compound	space group	case	method	remark	calculated bandgap [eV]	measured
beta-Mg2Si	-	-	LDA	doubtful: the gap is so narrow that the bands may be crossed or inverted	0.12	band gap 0.77 eV (antifluorite, 0 K)
rhombohedral SrPdNiZn	R3m	(11-20) facet, t_film = 8.5 Å	LDA	-	0.00	-
monoclinic Bi4STeSe4	Cm	-	HSE06+D3	-	0.85	-
trigonal Nb3S4	P-3m1	two-dimensional structure, 1-layer-thick film	HSE03	-	0.00	bulk Nb3S4 (P63/m): band gap 0 eV (a metal, no gap)
tetragonal Al5P2Sb3	I-4m2	(100) facet, t_film = 4.2 Å	HSE12s	-	1.77	-
cubic perovskite NaNbO3	-	-	HSE06	-	3.01	band gap 3.29 eV (cubic perovskite)
hexagonal CaC12	P6/mmm	two-dimensional structure, 2 layers thick	r2SCAN+D3(BJ)	-	0.00	bulk CaC12 (simple cubic): band gap 0 eV (a metal, no gap)
monoclinic BaSr3Cu2	C2/m	(110) facet, t_film = 12.5 Å	HSE06	-	0.00	-
orthorhombic CaMgNi2In4	Amm2	(010) facet, t_film = 10.5 Å	HSE06	-	0.00	-
tetragonal BaPbCr2O8	I-4	-	HSE06	-	3.63	-
orthorhombic BaLaNSe	Pca21	-	SOGGA	-	1.08	-
tetragonal Mg4ZrZn5	P4/mmm	(110) facet, t_film = 4.5 Å	HSE06	-	0.00	-
monoclinic Li3Ba2NbN4	C2/c	(001) facet, t_film = 9.6 Å	HISS+SOC	-	2.66	-
hexagonal Zr2In	P63/mmc	-	HSE06	-	0.00	-
tetragonal Zn2SnGeAs4	I-4	(100) facet, t_film = 14.4 Å	HSEsol	-	0.85	-
tetragonal InAs	P42/mnm	(001) facet, t_film = 4.3 Å	HSE06	-	2.31	bulk InAs (cubic, F-43m): band gap 0.36 eV (300 K)